Calculated properties

Within DFT-PBE, Y2ScAs2 (P4/mbm) is found to have an atomic volume of 22.8 Å³/atom.
BaPbF4 (No. 141) was studied in DFT (r2SCAN), where its atomic volume equals 18.5 Å³/atom.